α-cristobalite SiO2(101) terminated by 4.9 non-geminal single silanol groups per nm², reaction O-H* + Ta(NMe2)5 → O-Ta(NMe2)4* + HNMe2 (first ligand exchange), A = 1.63 nm² per surface cell by rev-vdW-DF2//r2SCAN+rVV10 (remark: r2SCAN+rVV10 missed its lab check on barriers; a lower path may exist; the saddle may be that of another motion) → activation energy from an intermediate 0.26 eV, TS energy vs. separated reactants -0.73 eV, E_a,rev (from adsorbed products) 0.90 eV, overall barrier height, largest energy difference between any state and a later, higher one, counting desorption 0.62 eV
Si0.5Ge0.5(100)-(2×1), with one H on each dimer atom, etch step (*Ge)2(*SiH)GeH + HF(g) + H2O(g) → (*Ge)2(*SiH)GeF + H2(g) + H2O(g) (HF replacing H, with H2O as the proton's relay), 1.22 nm² cell by RPBE//r2SCAN+rVV10 (remark: r2SCAN+rVV10 missed its lab check on barriers; one random arrangement of the alloy) → activation energy from the adsorbed state 1.24 eV, E_TS relative to the separated reactants 1.28 eV, reverse activation barrier relative to the adsorbed products 1.58 eV, maximum energy climb along the path through desorption, from any state to a later one 1.28 eV
clean (0001) facet of Ru, reaction SiMe3(NHSiMe3) → C6H18NSi2* + H* (by C-H scission; SiMe3(NHSiMe3) = hexamethyldisilazane), A = 1.01 nm² per cell by r2SCAN+rVV10 (remark: this method missed its lab check on barriers) → activation barrier from the adsorbed state 0.30 eV, apparent activation energy relative to the separated reactants -0.76 eV
Si(100)-(2×1), with one OH and one H on each dimer, and every OH on the same side of the row, reaction O-H* + O-AlCl2* → (O)2AlCl* + HCl (later ligand exchange; following O-H* + AlCl3 → O-AlCl2* + HCl; the grafted Al is bonded to one O and one OH of the surface), 1.18 nm² cell by HSE06-D3(BJ)//r2SCAN+rVV10 (remark: r2SCAN+rVV10 missed its lab check on barriers) → reaction barrier 1.10 eV, E_a,rev (from adsorbed products) 0.09 eV, overall barrier height, largest energy difference between any state and a later, higher one, counting desorption 1.61 eV
(010)-oriented YF3 surface, ligand transfer F* + SiCl4 → Cl* + SiFCl3, which hands Cl to a top Y atom (originally bonded to 8 F), surface area of 1.66 nm² per cell by rev-vdW-DF2//r2SCAN+rVV10 (remark: r2SCAN+rVV10 missed its lab check on barriers) → activation energy from the adsorbed state 0.80 eV, E_TS relative to the separated reactants 0.40 eV, reverse activation barrier relative to the adsorbed products 1.09 eV, maximum energy climb along the path through desorption, from any state to a later one 0.80 eV
amorphous HfO2 surface bearing 6.7 OH groups per nm², reaction O-H* + hexyne → O-(hexyne·H)* (hexyne = 3-hexyne), A = 1.19 nm² per cell by ωB97M-V//r2SCAN+rVV10 (remark: r2SCAN+rVV10 missed its lab check on barriers; a lower path may exist; one patch of a glass that a learned potential made) → activation barrier from the adsorbed state 1.97 eV, apparent activation energy relative to the separated reactants 0.93 eV
bare C54-TiSi2(001), reaction MoCl5 → MoCl3* + Cl* + Cl* (in which further bonds part too), 1.57 nm² cell by RPBE//r2SCAN+rVV10 (remark: r2SCAN+rVV10 missed its lab check on barriers; other bonds change too; the slab has a lower form) → activation barrier from the adsorbed state 0.14 eV, apparent activation energy relative to the separated reactants -5.03 eV
clean (110) facet of Mo, reaction MoO2Cl2 → MoO2Cl2* (between the inhibitors) at a full inhibitor layer of butylamine (bound by BuNH2 → C4H10N* + ½ H2; 5.9 per nm²), less one molecule per cell,, A = 1.54 nm² per cell by rev-vdW-DF2//r2SCAN+rVV10 (remark: not checked against measurements; the adsorbed precursor is ionized, so this holds only at about one per cell; the inhibitors move aside, over an unknown barrier; the top may be a constrained point on the way into the layer) → activation barrier from the adsorbed state 1.35 eV
bare TiN(100), reaction CF3C2H4SH → C3H4F3S* + H* (by C-H scission, with the H going to the surface's N), 1.16 nm² cell by RPBE//r2SCAN+rVV10 (remark: r2SCAN+rVV10 missed its lab check on barriers) → activation barrier from the adsorbed state 1.23 eV, apparent activation energy relative to the separated reactants 1.49 eV
bare TiC(100), reaction BuSH → SBu* + H* (by S-H scission; BuSH = butanethiol), 1.21 nm² cell by r2SCAN+rVV10 (remark: this method missed its lab check on barriers) → activation barrier from the adsorbed state 0.32 eV, apparent activation energy relative to the separated reactants -0.71 eV
clean Si0.75Ge0.25(001)-(2×1) strained to Si (−1.0%), reaction AsH3(g) → AsH2* + H* (dissociative adsorption) at the two atoms of one dimer (bare Ge and bare Ge), A = 2.36 nm² per surface cell by RPBE//r2SCAN+rVV10 (remark: r2SCAN+rVV10 missed its lab check on barriers; one random arrangement of the alloy; the adsorbed state is at another site) → activation energy from the adsorbed state 0.86 eV
(2×1)-reconstructed Ge(100) surface with each dimer atom capped by a single H, etch step (*Ge)2(*GeH)GeF + HF(g) + NH3(g) → (*Ge)(*GeH)GeF2 + *GeH + NH3(g) (HF breaking the Ge-Ge back bond, with NH3 as the proton's relay), simulation cell of 1.28 nm² by RPBE//r2SCAN+rVV10 (remark: r2SCAN+rVV10 missed its lab check on barriers; a higher saddle may lie on the way; the saddle covers only a later part of the step) → activation energy from the adsorbed state 1.51 eV, E_TS (relative to separated reactants) 1.14 eV
amorphous Si3N4, surface groups: 4.3 NH2/nm² + 4.3 NH/nm², reaction Ru(cymene)(chd) → Ru(cymene)* + chd (Ru(cymene)(chd) = (1,3-cyclohexadiene)(p-cymene)ruthenium), A = 1.16 nm² per cell by optB88-vdW//r2SCAN+rVV10 (remark: r2SCAN+rVV10 missed its lab check on barriers; a lower path may exist; its edge-sharing tetrahedra may be unusually reactive; one patch of a glass that a learned potential made; the slab has a lower form) → activation barrier from the adsorbed state 2.79 eV, apparent activation energy relative to the separated reactants 1.58 eV
amorphous Al2O3 surface bearing 7.2 OH groups per nm², reaction O-H* + SiHCl3 → O-SiHCl2* + HCl, A = 1.11 nm² per cell by HSE06-D3(BJ)//r2SCAN+rVV10 (remark: r2SCAN+rVV10 missed its lab check on barriers; includes a surface proton's move; one patch of a glass that a learned potential made; other bonds change too; the slab has a lower form) → activation barrier from the adsorbed state 0.16 eV
amorphous MoO3, OH coverage 4.1 nm⁻² (native MoOx model), reaction O-H* + MoO2Br2 → O-MoOBr2(OH)*, A = 1.46 nm² per cell by rev-vdW-DF2//r2SCAN+rVV10 (remark: r2SCAN+rVV10 missed its lab check on barriers; from a constrained structure, not a true saddle; one patch of a glass that a learned potential made) → activation barrier from the adsorbed state 0.49 eV, apparent activation energy relative to the separated reactants -0.30 eV
bare Ir(111) facet, reaction Br* + H* → HBr (ligand's removal by adsorbed hydrogen; following HBr → Br* + H*), A = 1.02 nm² per surface cell by RPBE//r2SCAN+rVV10 (remark: not checked against measurements) → reaction barrier 1.21 eV, E_a,rev (from adsorbed products) 0.03 eV, overall barrier height, largest energy difference between any state and a later, higher one, counting desorption 1.21 eV